Computed values

With HSE, we obtain for Ba₃Sb₂P (P-62m) an enthalpy of formation of -1.16 eV per atom.
With rev-vdW-DF2, we obtain for Ti4Nb4Rh (I4/mmm) (remark: doubtful: it includes the strain energy of another functional's geometry) an enthalpy of formation of -0.18 eV per atom.
Calculations on PtNa₂Te₂ (Cmc2₁) with PET-OMat-S (machine-learned potential) yield an enthalpy of formation of -0.70 eV per atom.
Calculations on Nb2ZrVB3 (Cm) with r²SCAN-L yield an enthalpy of formation of -0.41 eV per atom.
With SevenNet-0 (machine-learned potential), we obtain for Zn₄Rh₅Si (P4/mmm) an enthalpy of formation of -0.54 eV per atom.
With DFT-LDA, we obtain for a two-dimensional crystal of GaInSeTe (P3m1) (1L) (remark: doubtful: it includes the strain energy of another functional's geometry) an enthalpy of formation of -0.29 eV per atom.
With rVV10, we obtain for Hf₂Se₃Te (Pm) an enthalpy of formation of -1.14 eV per atom.
Calculations on Bi2Se3 (R-3c) with PET-MAD-S 1.6 (machine-learned potential) yield an enthalpy of formation of -0.39 eV per atom. When Bi2Se3 (R-3m) is measured, the formation enthalpy is -33.45 kcal/mol (298 K, thermochemical measurement).
Calculations on PdK₂F₃Br (Amm2) with GAM (remark: doubtful: it includes the strain energy of another functional's geometry) yield an enthalpy of formation of -1.95 eV per atom.
Calculations on GaAl₃PAs₂Sb (P1) with r²SCAN yield an enthalpy of formation of -0.49 eV per atom.
With GGA-PBEsol, we obtain for Sc4ZrPd5 (P4/mmm) an enthalpy of formation of -0.83 eV per atom.
With DFT-LDA, we obtain for Zn₄Sc₅La (P4/mmm) (remark: doubtful: it includes the strain energy of another functional's geometry) an enthalpy of formation of -0.29 eV per atom.
Calculations on AgPd₂La₃ (R-3c) with HSE (remark: doubtful: it includes the strain energy of another functional's geometry) yield an enthalpy of formation of -0.62 eV per atom.
With HSE, we obtain for In₈PAs₃Sb₄ (Pmm2) an enthalpy of formation of -0.26 eV per atom.
With SevenNet-0 (machine-learned potential), we obtain for Co₄Ir₄Nb₃Ti (Imm2) an enthalpy of formation of -0.36 eV per atom.
Calculations on SnV₂ (I4/mmm) with MS0 (remark: doubtful: it includes the strain energy of another functional's geometry) yield an enthalpy of formation of -0.16 eV per atom.